First-principles data

1. La2AlRhO6 (P21/c): TASK theoretical energy difference ΔEg between the smallest direct and fundamental band gaps in TASK 0.00 eV
2. Al4GeO8 (F-43m), (311) surface: r²SCAN surface formation energy 0.69 J m⁻²
3. tetragonal GaPd7As2 (No. 139): r²SCAN V/N 15.9 Å^3/atom
4. monoclinic Ag3F2 (No. 12): r2SCAN+rVV10 V/N 15.7 Å^3/atom
5. CaCdBe(SO4)F4 (I-4m2): r²SCAN formation energy from the elements -2.70 eV/atom
6. Mg2Se3S (R-3): SCAN formation energy from the elements -1.00 eV/atom
7. Ga4SbAsP2 (Pc): r2SCAN+rVV10 modulus of rigidity 48 GPa, elastic modulus (E) 119 GPa
8. Ca2La2Mn2O9 (P321): HSE06 (remark: the magnetic order is undecided) net spin moment 0.13 μB per atom
9. trigonal Sc2Ca6O9 (No. 164): HSE06 theoretical direct band gap 5.88 eV
10. Be4TiN4 (C2/c): r²SCAN density 3.27 g/cm³, decomposition energy (negative if stable) 106 meV atom⁻¹, cohesion energy 5.58 eV/atom
11. rhombohedral LaKSe2 (No. 166): r2SCAN+rVV10 V/N 31.8 Å^3/atom
12. CaCu2SiS4 (I-42m): r²SCAN net spin moment 0.00 μB per atom
13. monoclinic Y4GeS4 (No. 12), (1 0 1)-oriented surface: r²SCAN surface formation energy 0.64 J m⁻²
14. monoclinic Pt3IrGe4 (No. 11), slab: large: RPBE (remark: +0.21 eV on another face) difference in energy of adsorption (H minus S) at the GGA-RPBE level 0.48 eV
15. Zn3BeO4 (Pmn21): r²SCAN modulus of rigidity 60 GPa, elastic modulus (E) 162 GPa
16. MoSi2 (Pnma), (100) surface: r²SCAN electron work function 5.01 eV; vs expt.: MoSi2 (I4/mmm): work function = 4.73 eV